Computed values

MACE-MPA-0+D3(BJ) (machine-learned potential) gives cinnabar-type HgO (-0.75% biaxial strain in the (0001) plane) a lowest optical phonon at the zone centre (negative if imaginary) of 43.06 cm⁻¹. BLYP gives Cu1 Ni1 Sc2 V2 (space group P4/mmm) (remark: doubtful: it includes the strain energy of another functional's geometry) an energy of formation of -0.01 eV per atom. DFT-PBE gives Sr2MnO3 (space group Immm) a density of states within about 0.2 eV of the Fermi level of 0.155 states/eV per atom, a spin polarisation near the Fermi level of -16.17 % and a largest spin moment on one atom of 3.254 μB. HSE03 predicts that Fe2 Li1 O4 Sc1 (space group P4/mmm) has a net moment of 0.93 μB per atom. DFT-r2SCAN predicts that C1 Si1 Sn1 Ta1 (space group Pmm2) (-0.5% uniaxial strain along [001]) (remark: doubtful) has a mean Fermi velocity of 3.237 10⁵ m/s. PBE0@PBE gives Mg6 O12 Te1 W1 (space group R-3) (on the lattice of Mg6TeSeO12) a calculated smallest direct gap of 6.172 eV. LAK gives Ta1 W1 (space group Cmmm) (+2.4% biaxial strain in the (001) plane) a density of states within about 0.2 eV of the Fermi level of 0.712 states/eV per atom, a mean Fermi velocity of 6.237 10⁵ m/s, an energy relative to the unstrained cell of 20.68 meV/atom and a mean in-plane stress, positive in tension of 7.674 GPa. MACE-MPA-0 (machine-learned potential) predicts that HfTiSn2O8 (space group P3m1) (+1.5% uniaxial strain along [0001]) has an energy relative to the unstrained cell of 1.106 meV/atom and a uniaxial stress, positive in tension of 0.830 GPa. PBE+U gives Eu1 Na10 Pb12 (space group I-43m) a net moment of 0.30 μB per atom. DFT-PBE predicts that Co1 Ir2 Ni5 Si8 (space group Pm) (+2% uniaxial strain along [010]) has a lattice constant a of 5.219 Å, a lattice constant b of 3.405 Å, a lattice constant c of 11.60 Å, a density of 7.747 g/cm³, a mean distance to the nearest neighbour of 2.309 Å and a shortest distance from Co to its first shell of neighbours of 2.269 Å. DFT-PBE gives ZrMnSi (space group Pmc21) a lattice constant a of 3.700 Å, a lattice constant b of 7.650 Å and a lattice constant c of 6.609 Å. MS2 predicts that Hf1 O8 Si2 Sn1 (space group I-4m2) has a calculated smallest direct gap of 3.335 eV. PET-MAD-S 1.6 (machine-learned potential) gives Mo1 P1 (space group I4_1md) a shear modulus (Hill average) of 110.7 GPa, a Young's modulus (Hill average) of 278.8 GPa, an elastic constant C11 of 343.9 GPa, an elastic constant C12 of 133.0 GPa, an elastic constant C13 of 126.6 GPa and an elastic constant C33 of 285.8 GPa. DFT-PBE gives As3 Ga1 In2 (space group Imm2) (-1% biaxial strain in the (001) plane) a volume of 27.2 Å³ per atom. HSE06@PBE gives Al3 As1 P2 (space group P3m1) (+2.25% biaxial strain in the (10-10) plane, other dimensions held) a calculated smallest direct gap of 2.928 eV. DFT-HSE06 predicts that a sheet of Ge2SbScSe5 (+1% biaxial strain in its plane) (remark: doubtful) has an electron affinity of 4.14 eV.